Simulation summary

Calculations on HfS<sub>10</sub>Sn<sub>4</sub> in P-3m1 with LDA yield a calculated widest gap near the Fermi level of 0.877 eV and a calculated gap between filled and empty levels of 0.877 eV.
With optB88-vdW, we obtain for a neutral Si-on-Ti antisite in C49 TiSi2 in Cmcm (30-atom cell) a density of states within about 0.4 eV of the Fermi level of 0.307 states/eV per atom.
With r²SCAN, we obtain for LiOsO<sub>3</sub> (lithium osmate) in R-3c a volume of 9.8 Å³ per atom.
Calculations on a neutral nitrogen vacancy defect (VN) in BaC<sub>2</sub>N<sub>2</sub>S<sub>2</sub> in C2/c (periodic cell with 28 atoms) with r²SCAN yield a net spin moment of the cell of 1 μB and a largest spin moment on one atom of 0.339 μB.
Calculations on Al<sub>3</sub>AsPSb in P3m1 with TPSS yield a calculated widest gap near the Fermi level of 0.572 eV and a calculated gap between filled and empty levels of 0.572 eV.
Calculations on a neutral Ga-on-As antisite in GaAlAsBi in R3m (28-atom cell, from the pure elements) with LDA yield a defect formation energy of 1.12 eV.
With PBEsol, we obtain for a neutral Nb vacancy (site 2 of 4) in TaNb5C6 in P-6 (36-atom cell, from the pure elements) a defect formation energy of 6.59 eV.
Experiment gives HgO (montroydite, Pnma) a band gap of 1.9 eV. Calculations on cinnabar-type mercuric oxide with HSE06@PBE yield a calculated widest gap near the Fermi level of 2.172 eV and a calculated gap between filled and empty levels of 2.172 eV.
Calculations on a nanosheet of BaF<sub>8</sub>PbSn<sub>2</sub> with MS2 yield an ionization potential of 6.19 eV.
Calculations on a neutral oxygen vacancy defect (VO) in CGe<sub>2</sub>O<sub>2</sub> in I-4m2 (-0.5% biaxial strain in the (001) plane of the ordered structure, 25-atom supercell) with PBE+D3(BJ) yield a mean outward shift of the defect site's first shell of neighbours of -0.114 Å and a largest shift of a host atom of 0.115 Å.
With LDA, we obtain for a nanosheet of CdCl<sub>3</sub>IMg a calculated band gap of 3.37 eV.
Calculations on HfO<sub>16</sub>Ti<sub>6</sub>Zr in Pmmm with r²SCAN (remark: doubtful) yield a mean electron mass of 1.08 electron masses.
Calculations on Cd4Mg3ZnTe8 in I-4m2 with RPBE yield a mean electron mass of 0.11 electron masses.
In experiments on the (001) surface of Cu (Fm-3m), the work function is 4.59 eV (fcc, single crystal, (001) face). Calculations on the (001) facet of face-centered cubic copper (t<sub>film</sub> = 5.5 Å) with PBEsol yield a work function of 4.75 eV.
Calculations on a neutral potassium vacancy defect (VK) (next to 4 Br and 2 I) in Br<sub>2</sub>CsI<sub>2</sub>K<sub>2</sub>Rb in I-4m2 (32 atoms per supercell, pure elements as reference) with PBE yield a defect formation energy of 4.19 eV.
With LDA, we obtain for the (010) facet of HfO<sub>4</sub>Sn in Cmmm (t<sub>film</sub> = 13.6 Å) an electron affinity of 5.99 eV.
Calculations on Al<sub>2</sub>Ga<sub>3</sub>Sb<sub>5</sub> in I-4m2 with PBE yield a lattice constant a of 4.414 Å and a lattice constant c of 30.91 Å.
Calculations on a neutral Zn-on-S antisite (next to 3 Cd and 1 Zn) in CdZnS2 in R3m (28-atom cell) with PBEsol yield a mean outward shift of the defect site's first shell of neighbours of -0.051 Å and a largest shift of a host atom of 0.545 Å.
With GFN1-xTB (tight binding), we obtain for a neutral germanium-on-silicon antisite (GeSi) (site 5 of 5) in GeSi in Imm2 (periodic cell with 30 atoms) a calculated gap between filled and empty levels of 0.157 eV.
Calculations on a neutral Ti vacancy (next to 3 N) in Ti4Al2CN in P-3m1 (32-atom cell, from the pure elements) with PBE yield a defect formation energy of 3.47 eV.
With PBEsol+D3(BJ), we obtain for Al substituting for Zn in Mg3ZnS4 in Pm-3m (1 in 4) (remark: doubtful) a substitution energy of -0.96 eV.
Calculations on GeSb in Fm-3m with MS2 (remark: doubtful: it includes the strain energy of another functional's geometry) yield an energy of formation of 0.10 eV per atom.
With PBEsol, we obtain for a (11-20) surface slab of AlAs (aluminum arsenide) (≈9 Å thick, As → Sb substitution at the outermost As sites) a mean distance to the nearest neighbour of 2.592 Å, a height between the outermost atoms of 8.610 Å and a distance from a replaced site to the nearest atom of the rest of the film of 2.723 Å.
With rev-vdW-DF2, we obtain for GeSbScSe<sub>5</sub>Sn in P3m1 an energy of formation of -0.70 eV per atom.
As measured, GaSb (F-43m) has a work function of 4 eV (single crystal, (100) face, p-type). Calculations on the (100) surface of GaSb in I-4m2 (8.2 Å film) with PBEsol yield a work function of 4.49 eV.
Calculations on a neutral tellurium vacancy defect (VTe) (site 6 of 6) in a sheet of BiSb<sub>3</sub>Te<sub>6</sub> (20 atoms per supercell, pure elements as reference) with PBEsol+D3(BJ) (remark: doubtful: it includes the strain energy of another functional's geometry) yield a defect formation energy of 1.37 eV.
Calculations on tin replacing gallium (SnGa) (site 1 of 2) in Al<sub>2</sub>As<sub>5</sub>Ga<sub>2</sub>In in Cm (1 out of 6) with PBEsol yield a lattice constant a of 7.121 Å, a lattice constant b of 4.100 Å, a lattice constant c of 16.84 Å, a mean distance from the doped site to its 4 nearest neighbours of 2.658 Å and a change in volume per atom of 2.153 %.
Calculations on AlAs<sub>2</sub>Ga<sub>2</sub>N in I-4m2 with PET-MAD-S 1.6 (machine-learned potential) yield an energy of formation of -0.29 eV per atom.
With rev-vdW-DF2, we obtain for the (100) facet of N<sub>2</sub>NbTa in Imm2 (t<sub>film</sub> = 7.4 Å) a work function of 4.47 eV.
Calculations on CrFeTe<sub>2</sub> in Imm2 with PET-OMat-S (machine-learned potential) yield a volume of 21.0 Å³ per atom.
Calculations on the (100) facet of CLi in Immm (t<sub>film</sub> = 5.4 Å) with LAK yield a calculated band gap of 3.87 eV.
With PBE, we obtain for a neutral potassium vacancy defect (VK) in KPZn in P6<sub>3</sub>/mmc (24-atom simulation cell, -1% equibiaxial strain parallel to (0001)) a calculated widest gap near the Fermi level of 1.073 eV and a calculated gap between filled and empty levels of 0.000 eV.